Relaxed structures from a DFT study of a free-standing 0.63 nm diameter [0001] nanowire of Al3Ir (P63/mmc); 16 atoms per repeat

They can include metastable forms, forms that only their symmetry keeps from distorting, and reference structures, such as a clean host or a free molecule. Many lattices were held, and may come from another functional.

A wire (12 Al and 4 Ir atoms), relaxed in PBEsol:
16
Lattice="7.7377 0 0 0 16.3 0 0 -8.15 14.1162" pbc="T F F"
Al 6.049 3.819 4.723
Al 0.858 3.798 4.778
Al 3.502 3.806 4.772
Ir 2.174 5.654 5.776
Al 4.74 5.999 5.841
Al 7.354 6.013 5.801
Ir 2.192 2.564 6.513
Al 4.713 2.353 6.786
Al 7.393 2.369 6.806
Ir 6.038 4.397 7.557
Al 3.439 4.603 7.633
Al 0.902 4.657 7.638
Al 2.08 2.276 8.869
Al 7.35 4.204 9.842
Al 4.738 4.294 9.844
Ir 2.173 4.395 9.752

A wire (12 Al and 4 Ir atoms), relaxed in PBEsol:
16
Lattice="7.7377 0 0 0 16.3 0 0 -8.15 14.1162" pbc="T F F"
Al 5.803 4.281 4.543
Al 1.934 4.404 4.711
Al 4.452 6.279 5.774
Al 7.154 6.279 5.774
Ir 1.934 6.278 6.02
Al 4.445 2.457 6.124
Al 7.161 2.457 6.124
Ir 1.934 2.524 6.162
Ir 5.803 4.453 7.276
Al 0.678 4.587 7.354
Al 3.191 4.587 7.354
Al 5.803 2 8.494
Al 1.934 2.207 8.516
Ir 1.934 4.277 9.485
Al 4.452 4.065 9.609
Al 7.154 4.065 9.609

A wire (12 Al and 4 Ir atoms, spin-polarized), relaxed in r2SCAN:
16
Lattice="7.7377 0 0 0 16.3 0 0 -8.15 14.1162" pbc="T F F"
Al 6.043 3.816 4.719
Al 0.856 3.826 4.822
Al 3.494 3.828 4.821
Ir 2.173 5.684 5.799
Al 4.75 5.997 5.871
Al 7.335 6.002 5.853
Ir 2.177 2.505 6.506
Al 4.723 2.328 6.731
Al 7.367 2.334 6.736
Ir 6.039 4.367 7.57
Al 0.905 4.581 7.617
Al 3.435 4.559 7.615
Al 2.143 2.295 8.864
Al 7.347 4.316 9.827
Ir 2.17 4.409 9.753
Al 4.735 4.353 9.826
